Simulation summary

GGA-PBEsol predicts that zinc blende ZnO with In on 12.5% of the cation sites and compensating vacancies on 6.25% of the cation sites (stress-free, one quasi-random Zn39In6O48 cell) (remark: not checked against measurements) has a lattice constant a of 4.571 Å.
r²SCAN gives Ga/Lu co-doped zinc-blende AlN (4.17% Ga and 4.17% Lu, as fractions of cation sites) (cell and ions relaxed to zero stress, single Al44Ga2Lu2N48 SQS cell) (remark: not checked against measurements) a lattice constant a of 4.407 Å.
HSE predicts that wurtzite Al0.67Sc0.33N with Mg on 2.08% of the cation sites and Si on 2.08% of the cation sites (stress-free, one quasi-random Al30Sc16SiMgN48 cell) (remark: not checked against measurements) has a lattice constant a of 3.263 Å and a lattice constant c of 5.001 Å.
DFT-LDA predicts that Sc-doped polar orthorhombic HfO2 (Pca2₁) with Sc on 12.5% of cation sites and charge-compensating vacancies on 3.12% of O sites ((001) film, 0% biaxial strain, one Hf28Sc4O62 SQS) (remark: not checked against measurements) has a lattice constant a of 5.154 Å, a lattice constant b of 4.986 Å and a lattice constant c of 5.008 Å.
DFT-LDA gives Zn/Ge co-doped rocksalt AlN with 12.5% Zn and 12.5% Ge on the cation sites (cell and ions relaxed to zero stress, single Al36Zn6Ge6N48 SQS cell) (remark: not checked against measurements) a lattice constant a of 4.063 Å.
r2SCAN+rVV10 predicts that polar orthorhombic (Pca21) Hf0.5Zr0.5O2 with Ba on 6.25% of the cation sites and compensating vacancies on 3.12% of the O sites ((001) film at 0% biaxial strain, one quasi-random Hf15Zr15Ba2O62 cell) (remark: not checked against measurements) has a lattice constant a of 5.297 Å, a lattice constant b of 5.035 Å and a lattice constant c of 5.121 Å.
r2SCAN+rVV10 predicts that layered hexagonal (held flat) GaN with Mg on 12.5% of the cation sites and Ge on 12.5% of the cation sites (stress-free, one quasi-random Ga36Mg6Ge6N48 cell) (remark: not checked against measurements) has a lattice constant a of 3.332 Å and a lattice constant c of 4.603 Å.
HSE predicts that wurtzite ZnS containing 8.33 at.% cadmium relative to total cations (cell and ions relaxed to zero stress, single Zn44Cd4S48 SQS cell) (remark: not checked against measurements) has a lattice constant a of 3.862 Å and a lattice constant c of 6.318 Å.
r2SCAN+rVV10 predicts that perovskite SrTiO3 with 4 Na for Sr and 4 Ta for Ti in 8 formula units (one quasi-random cell, stress-free, space group P1, pseudocubic axes a ≤ b ≤ c) (remark: not checked against measurements) has a lattice constant a of 3.878 Å, a lattice constant b of 3.904 Å, a lattice constant c of 3.929 Å and a volume per formula unit of 59.49 Å³.
r2SCAN+rVV10 gives Na/Ga co-doped zinc-blende ZnO (8.33% Na and 8.33% Ga, as fractions of cation sites) (cell and ions relaxed to zero stress, single Zn40Na4Ga4O48 SQS cell) (remark: not checked against measurements) a lattice constant a of 4.565 Å.
GGA-PBEsol gives Li/V co-doped zinc-blende AlN (12.5% Li and 12.5% V, as fractions of cation sites) (cell and ions relaxed to zero stress, single Al36Li6V6N48 SQS cell) (remark: not checked against measurements) a lattice constant a of 4.401 Å.
DFT-LDA predicts that the 16-formula-unit anatase TiO2 cell containing 1 Pb_Ti and 2 F_O (lowest-energy arrangement identified, zero stress, space group P-4m2, ideal anatase cell setting with a ≤ b) (remark: not checked against measurements) has a lattice constant a of 3.746 Å, a lattice constant b of 3.746 Å, a lattice constant c of 9.968 Å and a volume per formula unit of 34.97 Å³.
r²SCAN predicts that rock salt AlN with Sr on 4.17% of the cation sites and Zr on 4.17% of the cation sites (stress-free, one quasi-random Al44Sr2Zr2N48 cell) (remark: not checked against measurements) has a lattice constant a of 4.138 Å.
Experiment gives TaSi2 (P6222) a = 4.784 Å (hexagonal). GGA-PBEsol gives TaSi2 in P6222 (C40 structure) a lattice constant a of 4.762 Å and a lattice constant c of 6.559 Å.
r2SCAN+rVV10 gives o-HfO2 (Pca2_1) anion-doped with Se on 1.56% of the anion sublattice (Hf32O63Se supercell, zero stress) (remark: not checked against measurements) a lattice constant a of 5.253 Å, a lattice constant b of 5.043 Å and a lattice constant c of 5.055 Å.
DFT-LDA gives Zn/Ge co-doped zinc-blende GaN (12.5% Zn and 12.5% Ge, as fractions of cation sites) (cell and ions relaxed to zero stress, single Ga36Zn6Ge6N48 SQS cell) (remark: not checked against measurements) a lattice constant a of 4.459 Å.